| crystal | symmetry | system | theory | remark | result |
|---|---|---|---|---|---|
| zinc-blende GaAs | F-43m | B on Ga's site next to interstitial H, charge +1, atom: B with 4 As at 2.14 to 2.17 Å, part of the defect | HSE06 ΔSCF on r2SCAN geometries | such values missed their lab check, which had only other elements; one k-point can split like atoms by about 0.3 eV | core-level B 1s binding-energy shift (relative to B on Ga's site at charge 0) 0.21 eV |
| GaN (gallium nitride) | - | complex of a N monovacancy and a B-for-Ga substitution, charge +3, atom: B with 3 N at 1.52 to 1.53 Å, part of the defect | PBEsol ΔSCF on r2SCAN geometries | such values missed their lab check, which had only other elements | core-level B 1s binding-energy shift (relative to B on Ga's site at charge 0) 0.83 eV |
| c-BN | - | C-for-N substitution, charge -1, atom: B with 1 C at 1.55 Å and 3 N at 1.59 Å, 1.6 Å from the defect | r2SCAN ΔSCF | such values missed their lab check, which had only other elements | core-level B 1s binding-energy shift (relative to the perfect crystal) -2.02 eV; initial-state part of the B 1s shift (relative to the perfect crystal) -1.90 eV; final-state (screening) part of the B 1s shift (relative to the perfect crystal) -0.12 eV |
| h-BN on monolayer MoS2 | - | B atom (bonded to 3 N at 1.44 Å; 1.8 Å into the h-BN from the interface) in a stack | PBEsol ΔSCF on HSE06+D3(BJ) geometries | atoms' shifts narrowly missed their lab check; one small model of the interface | core-level B 1s binding-energy shift (relative to the mean line inside the h-BN) -0.08 eV; initial-state part of the B 1s shift (relative to the mean line inside the h-BN) 0.00 eV; final-state (screening) part of the B 1s shift (relative to the mean line inside the h-BN) -0.08 eV |
| bare W(110) | - | B atom (in BH3; bonded to 3 H, and to 3 W of the surface) of reacted B2H6 (split into BH3 (on W), BH2 (on W) and H (on W)), coverage 0.88 per nm² | r2SCAN ΔSCF on r2SCAN+rVV10 geometries | not checked against measurements; other products may be lower | core-level B 1s binding-energy shift (relative to B bonded to 4 H and B in gaseous B2H6, after adding the adsorbate-free surface's work function) -3.03 eV; initial-state part of the B 1s shift (relative to B bonded to 4 H and B in gaseous B2H6, after adding the adsorbate-free surface's work function) 0.86 eV; final-state (screening) part of the B 1s shift (relative to B bonded to 4 H and B in gaseous B2H6, after adding the adsorbate-free surface's work function) -3.89 eV |
| bare Mo(110) | - | B atom (in BCl; bonded to Cl, and to 4 Mo of the surface) of reacted BCl3 (split into BCl (on Mo) and 2 × Cl (on Mo)), coverage 0.89 per nm² | RPBE ΔSCF on r2SCAN+rVV10 geometries | not checked against measurements; other products may be lower | core-level B 1s binding-energy shift (relative to B bonded to 3 Cl in gaseous BCl3, after adding the adsorbate-free surface's work function) -6.72 eV |
| clean NiSi(010) (Pnma setting, b the shortest axis) | - | B atom (bonded to 4 H and B) of intact adsorbed B2H6, adsorption density 0.89 nm⁻² | PBEsol ΔSCF on r2SCAN+rVV10 geometries | not checked against measurements; the thin slab distorts; the surface is metastable, as it has a lower form; at best metastable, as a reacted form is lower; a bond of the surface opens | core-level B 1s binding-energy shift (relative to B bonded to 4 H and B in gaseous B2H6, after adding the adsorbate-free surface's work function) -3.06 eV |
| hydroxylated monoclinic HfO2(-111), with 2.3 terminal OH and 2.3 bridging OH per nm² | - | B atom (bonded to 4 H and B; one of 2 alike) of intact adsorbed B2H6, coverage 0.76 per nm² | r2SCAN ΔSCF on r2SCAN+rVV10 geometries | not checked against measurements; at best metastable, as a reacted form is lower | core-level B 1s binding-energy shift (relative to B bonded to 4 H and B in gaseous B2H6) -1.23 eV; initial-state part of the B 1s shift (relative to B bonded to 4 H and B in gaseous B2H6) 0.14 eV; final-state (screening) part of the B 1s shift (relative to B bonded to 4 H and B in gaseous B2H6) -1.37 eV |
| hydroxylated α-Al₂O₃(0001) termination with 15.3 μ-OH/nm² | - | B atom (in B2H5; bonded to 4 H and B) of the adsorbed product of the step O-H* + B2H6 → O-B2H5* + H2, adsorption density 0.73 nm⁻² | PBEsol ΔSCF on r2SCAN+rVV10 geometries | not checked against measurements; the product may have lower forms | core-level B 1s binding-energy shift (relative to B bonded to 4 H and B in gaseous B2H6) -2.88 eV |
| (101) surface of α-cristobalite SiO₂ with a single-silanol density of 4.9 nm⁻² | - | B atom (in B2H5; bonded to 3 H and B, and to O of the surface) of the adsorbed product of the step O-H* + B2H6 → O-B2H5* + H2, adsorption density 0.61 nm⁻² | PBEsol ΔSCF on r2SCAN+rVV10 geometries | not checked against measurements; the product may have lower forms | core-level B 1s binding-energy shift (relative to B bonded to 4 H and B in gaseous B2H6) 0.67 eV |
| 4H-SiC | - | complex of a F-for-C substitution and a B-for-C substitution, 4H polytype, charge 0, on the C site with 4 Si at 1.89 Å, atom: B with 4 Si at 1.92 to 1.97 Å, part of the defect | PBEsol ΔSCF on r2SCAN geometries | such values missed their lab check, which had only other elements | core-level B 1s binding-energy shift (relative to B on Si's site at charge -1) -2.85 eV |
| β-Si₃N₄ | - | complex of a H interstitial and a B-for-Si substitution, charge 0, atom: B with 3 N at 1.47 to 1.52 Å, part of the defect | PBEsol ΔSCF on r2SCAN geometries | such values missed their lab check, which had only other elements | core-level B 1s binding-energy shift (relative to B on Si's site at charge -1) 0.52 eV |
| Si(100)(2×1) with 0.5 ML OH and 0.5 ML H paired on each dimer, with OH confined to one side of the row | - | B atom (bonded to 3 F, and to O of the surface) of intact adsorbed BF3, adsorption density 0.85 nm⁻² | PBEsol ΔSCF on r2SCAN+rVV10 geometries | not checked against measurements | core-level B 1s binding-energy shift (relative to B bonded to 3 F in gaseous BF3) -3.85 eV |
| wurtzite AlN | P63mc | B on Al's site next to C on N's site, charge -1, atom: B with 1 C at 1.63 Å and 3 N at 1.69 to 1.74 Å, part of the defect | HSE06 ΔSCF on r2SCAN geometries | such values missed their lab check, which had only other elements | core-level B 1s binding-energy shift (relative to B on Al's site at charge 0) -1.45 eV |
| bare Cu(111) | - | B atom (in BBr2; bonded to 2 Br, and to 3 Cu of the surface) of reacted BBr3 (split into BBr2 (on Cu) and Br (on Cu)), coverage 1.14 per nm² | RPBE ΔSCF on r2SCAN+rVV10 geometries | not checked against measurements; other products may be lower | core-level B 1s binding-energy shift (relative to B bonded to 3 Br in gaseous BBr3, after adding the adsorbate-free surface's work function) -4.31 eV |
| clean (1̄11) face of ZrO₂ in the monoclinic phase | - | B atom (in B2H6; bonded to 4 H, and to Zr of the surface) of reacted B2H6 (rearranged), adsorption density 0.75 nm⁻² | r2SCAN ΔSCF on r2SCAN+rVV10 geometries | not checked against measurements; other products may be lower | core-level B 1s binding-energy shift (relative to B bonded to 4 H and B in gaseous B2H6) -3.41 eV; initial-state part of the B 1s shift (relative to B bonded to 4 H and B in gaseous B2H6) -1.21 eV; final-state (screening) part of the B 1s shift (relative to B bonded to 4 H and B in gaseous B2H6) -2.20 eV |